According to rVV10, monoclinic Pb₅Sn₂GeTe₂Se₆ in No. 8 has a hole effective mass (harmonic mean over directions) of 0.387 m_0.
At the WC level, hexagonal MoSeTe in No. 186 shows a hole effective mass (harmonic mean over directions) of 1.104 m_0.
At the PBE+U level, MgCdTi2O6 in R3 shows a hole effective mass (harmonic mean over directions) of 1.821 m_0 and an alloy formation enthalpy from the R3c parent compounds CdTiO₃ and MgTiO₃ of 13.23 meV atom⁻¹.
At the LDA level, a sheet of Hf3S5Se in R3 (2 layers) shows a hole effective mass (harmonic mean over directions) of 0.223 m_0.